First-principles data

| formula | symmetry | system | theory | remark | γ_surf [J m⁻²] |
|---|---|---|---|---|---|
| (001)-oriented AlPS4 surface | P-42c | - | r²SCAN+rVV10 | - | 0.14 |
| (10-13)-oriented PF5 surface | P6_3/mmc | - | r²SCAN+rVV10 | - | 0.14 |
| (10-1)-oriented Fe6Ga surface | C2/m | - | DFT (r2SCAN) | - | 2.52 |
| (01-15)-oriented InSbS2 surface | R-3m | - | r²SCAN+rVV10 | perhaps lowered by a distortion | 0.28 |
| (001)-oriented InPO4·H2O surface | P-1 | - | r²SCAN+rVV10 | - | 0.57 |
| (010)-oriented Sr2FeAl3O8 surface | P2_1 | - | DFT (r2SCAN) | - | 1.41 |
| (210)-oriented D03-ordered Fe3Al surface | - | - | DFT (r2SCAN) | - | 2.20 |
| (010)-oriented NbGaGe surface | Fdd2 | - | DFT (r2SCAN) | - | 1.83 |
| La3AlS6 | Cmc21 | (131) surface | DFT (r2SCAN) | - | 0.64 |
| (20-1)-oriented Gd2PtGe2 surface | C2/m | - | DFT (r2SCAN) | - | 0.92 |
| La2CuAu2 | C2/m | (11-3) surface | DFT (r2SCAN) | - | 0.87 |
| Ti3Pd5 | P4/mmm | (112) surface | DFT (r2SCAN) | - | 1.86 |
| Ba3P6O6N8 | P-3 | (0001) surface | DFT (r2SCAN) | - | 0.89 |
| (112)-oriented AgCu2SbTe4 surface | I-4 | - | r²SCAN+rVV10 | - | 0.39 |
| (10-12)-oriented Ir3Si2 surface | P-3m1 | - | DFT (r2SCAN) | - | 2.28 |
| (1-20)-oriented BaGa2GeSe6 surface | P1 | - | DFT (r2SCAN) | - | 0.44 |